Formula; Case; Method; Remark; Result
amorphous phase of InGaZnO4 (3 K/ps quench); Zn atom (bonded to 5 O at 1.97 to 2.12 Å), pristine, quenched model 1; LAK on r2SCAN geometries; "such values missed their lab check; a learned potential made the glass"; electric quadrupole interaction constant C_Q(⁶⁷Zn) 18.9 MHz
amorphous In-Zn oxide (In:Zn = 1:5); "Zn atom (bonded to 4 O; 3.01 Å from the defect) at interstitial H (charge -1; as a hydroxyl; nearest metals Zn at 2.4 Å, Zn at 2.4 Å, Zn at 2.6 Å, Zn at 2.8 Å and Zn at 2.9 Å)"; HSE06 on r2SCAN geometries; "such values missed their lab check; a learned potential made the glass; it may ionize in a larger cell; metals trap two of the electrons, and in HSE06 such forms are almost never as stable as charge +1; includes a lasting rearrangement of the glass"; electric quadrupole interaction constant C_Q(⁶⁷Zn) 9.1 MHz
In-Ga-Zn oxide (amorphous, 3:1:2 metal atomic ratio); "Zn atom (bonded to 4 O; 3.20 Å from the defect) at an O vacancy holding two H (charge 0; as two H on metals; the missing O was bonded to 2 In and 1 Ga; nearest metals Ga at 1.8 Å, In at 2.1 Å, In at 2.4 Å, Ga at 3.4 Å and Zn at 3.5 Å)"; HSE06 on r2SCAN geometries; "such values missed their lab check; a learned potential made the glass"; electric quadrupole interaction constant C_Q(⁶⁷Zn) 20.2 MHz
In-Ga-Zn oxide (amorphous, 1:1:2 metal atomic ratio); "Zn atom (bonded to 4 O; 2.85 Å from the defect) at an O vacancy holding one H (charge +1; as H on metal; the missing O was bonded to 1 In and 2 Zn; nearest metals Zn at 1.8 Å, Zn at 1.9 Å, In at 2.8 Å, Zn at 2.8 Å and Zn at 3.3 Å)"; r²SCAN; "such values missed their lab check; a learned potential made the glass"; "electric quadrupole interaction constant C_Q(⁶⁷Zn) -10.8 MHz; EFG tensor asymmetry 0.81"
In-Ga-Zn oxide (amorphous, 1:1:4 metal atomic ratio); "Zn atom (bonded to 4 O; 2.99 Å from the defect) at an O vacancy (charge 0; the missing O was bonded to 2 In and 2 Zn; nearest metals In at 1.8 Å, In at 2.2 Å, Zn at 2.4 Å, Zn at 3.0 Å and Zn at 3.4 Å)"; r²SCAN; "such values missed their lab check; a learned potential made the glass; it may ionize in a larger cell"; "electric quadrupole interaction constant C_Q(⁶⁷Zn) -22.8 MHz; EFG tensor asymmetry 0.67"
amorphous In-Ga-Zn oxide (In:Ga:Zn = 1:3:6); "Zn atom (bonded to 5 O; 3.81 Å from the defect) at an O vacancy holding one H (charge +1; as H on metal; the missing O was bonded to 1 In, 1 Ga and 2 Zn; nearest metals Ga at 1.9 Å, Zn at 2.0 Å, Zn at 2.4 Å, In at 2.8 Å and Zn at 3.6 Å)"; r²SCAN; "such values missed their lab check; a learned potential made the glass; the sign means little, as η is near 1"; "electric quadrupole interaction constant C_Q(⁶⁷Zn) -8.1 MHz; EFG tensor asymmetry 0.98"
amorphous In-Ga-Zn oxide (In:Ga:Zn = 5:1:3); Zn atom (bonded to 4 O at 1.91 to 2.10 Å), defect-free, quenched sample 2; r²SCAN; "such values missed their lab check; a learned potential made the glass; the sign means little, as η is near 1"; "electric quadrupole interaction constant C_Q(⁶⁷Zn) -19.7 MHz; EFG tensor asymmetry 0.97"
amorphous oxide of Ga and Zn in the atomic ratio 1:2; "Zn atom (bonded to 4 O; 3.59 Å from the defect) at an O vacancy holding two H (charge +2; as one H on metal and a hydroxyl; the missing O was bonded to 1 Ga and 3 Zn; nearest metals Ga at 1.9 Å, Zn at 1.9 Å, Zn at 2.1 Å, Zn at 2.8 Å and Zn at 3.3 Å)"; HSE06 on r2SCAN geometries; "such values missed their lab check; a learned potential made the glass"; electric quadrupole interaction constant C_Q(⁶⁷Zn) 28.2 MHz
In-Ga-Zn oxide (amorphous, 1:4:1 metal atomic ratio); Zn atom (bonded to 4 O at 1.99 to 2.07 Å), pristine, quenched model 1; LAK on r2SCAN geometries; "such values missed their lab check; a learned potential made the glass"; electric quadrupole interaction constant C_Q(⁶⁷Zn) -20.2 MHz
amorphous oxide of In and Zn in the atomic ratio 1:3; "Zn atom (bonded to 4 O; to 5 O without the defect; 2.19 Å from the defect) at interstitial H (charge -1; as a hydroxyl; nearest metals Zn at 2.2 Å, Zn at 2.4 Å, Zn at 2.4 Å, In at 2.6 Å and Zn at 2.7 Å)"; r²SCAN; "such values missed their lab check; a learned potential made the glass; it may ionize in a larger cell; metals trap two of the electrons, and in HSE06 such forms are almost never as stable as charge +1; includes a lasting rearrangement of the glass"; "electric quadrupole interaction constant C_Q(⁶⁷Zn) 14.3 MHz; EFG tensor asymmetry 0.82"
amorphous oxide of In and Zn in the atomic ratio 1:1; "Zn atom (bonded to 3 O; to 4 O without the defect; 2.72 Å from the defect) at interstitial H (charge -1; as a hydroxyl; nearest metals In at 2.6 Å, In at 2.6 Å, Zn at 2.7 Å, In at 2.7 Å and Zn at 2.7 Å)"; HSE06 on r2SCAN geometries; "such values missed their lab check; a learned potential made the glass; the structure isn't a minimum in HSE06; it may ionize in a larger cell; metals trap two of the electrons, and in HSE06 such forms are almost never as stable as charge +1; includes a lasting rearrangement of the glass"; electric quadrupole interaction constant C_Q(⁶⁷Zn) 50.8 MHz
amorphous In-Ga-Zn oxide (In:Ga:Zn = 1:3:2); "Zn atom (bonded to 4 O; 3.66 Å from the defect) at an O vacancy (charge 0; the missing O was bonded to 2 In, 1 Ga and 1 Zn; nearest metals In at 1.8 Å, In at 1.9 Å, Ga at 2.2 Å, Zn at 2.5 Å and Ga at 3.6 Å)"; HSE06 on r2SCAN geometries; "such values missed their lab check; a learned potential made the glass"; electric quadrupole interaction constant C_Q(⁶⁷Zn) 23.1 MHz
In-Ga-Zn oxide (amorphous, 3:1:1 metal atomic ratio); "Zn atom (with a share of the trapped electrons; neighbours O at 1.97, 1.98 and 2.12 Å; nearest metal Ga at 2.33 Å; 3.91 Å from the defect) at interstitial H (charge -1; as a hydroxyl; nearest metals In at 2.6 Å, In at 2.6 Å, In at 3.2 Å, Ga at 3.3 Å and Zn at 3.7 Å)"; LAK on r2SCAN geometries; "such values missed their lab check; a learned potential made the glass; metals trap two of the electrons, and in HSE06 such forms are almost never as stable as charge +1; the sign means little, as η is near 1"; "electric quadrupole interaction constant C_Q(⁶⁷Zn) 23.2 MHz; EFG tensor asymmetry 0.88"
amorphous oxide of Ga and Zn in the atomic ratio 1:5; "Zn atom (bonded to 4 O; 3.56 Å from the defect) at an O vacancy holding two H (charge +2; as one H on metal and a hydroxyl; the missing O was bonded to 2 Ga and 1 Zn; nearest metals Ga at 1.4 Å, Zn at 1.9 Å, Ga at 2.3 Å, Zn at 3.6 Å and Zn at 3.6 Å)"; HSE06 on r2SCAN geometries; "such values missed their lab check; a learned potential made the glass; includes a lasting rearrangement of the glass"; electric quadrupole interaction constant C_Q(⁶⁷Zn) -30.2 MHz
In-Ga-Zn oxide (amorphous, 3:2:1 metal atomic ratio); "Zn atom (bonded to 5 O; 3.82 Å from the defect) at an O vacancy (charge +2; the missing O was bonded to 3 In and 1 Ga; nearest metals In at 2.1 Å, In at 2.5 Å, In at 2.5 Å, Ga at 2.8 Å and Ga at 3.7 Å)"; HSE06 on r2SCAN geometries; "such values missed their lab check; a learned potential made the glass"; electric quadrupole interaction constant C_Q(⁶⁷Zn) -20.2 MHz